First-principles data

Calculations on SnSi3 (Pmmn) (-0.75% biaxial strain in the (010) plane) with PBEsol yield a strain energy Es of 1.402 meV atom⁻¹ and an average in-plane stress (tensile positive) of -1.224 GPa.
With r2SCAN+SOC, we obtain for galena (PbS) (uniaxially strained by +1% along [110], zero transverse strain) a strain energy Es of 0.774 meV atom⁻¹ and an applied uniaxial stress (σ > 0 for tension) of 0.985 GPa.